Calculated properties

## thermal ALD of MoSi2 on Mo/Si-terminated tetragonal MoSi2(110) from MoCl4, then Si2H6, doses: 10 Pa for 2 s then 100 Pa for 10 s, with 5 s purges
a mean-field microkinetic model on rev-vdW-DF2 (worse than guessing on published processes) results
remark: this model missed its lab check; self-limited growth
net Mo growth per cycle at 200 °C: 0.65 atoms/nm²
net Si growth per cycle at 200 °C: 1.3 atoms/nm²

## thermally activated (plasma-free) ALD of Mo5Si3 on Mo5Si3(110) with Si termination, exposures in the order MoO2Br2, SiHCl3, H2, doses: 10 Pa for 2 s then 100 Pa for 10 s then 100 Pa for 10 s, with 5 s purges
a mean-field microkinetic model on r2SCAN+rVV10//rev-vdW-DF2 (worse than guessing on published processes) results
remark: this model missed its lab check; some by-products' volatility is assumed; saturation is unsure, as dense layers rebuild the surface; no growth of Mo5Si3, with solid SiO2 favoured; that may be false, as this functional puts deposition too far uphill
net Mo growth per cycle at 400 °C: 0.00 atoms/nm²
net Si growth per cycle at 400 °C: 0.00 atoms/nm²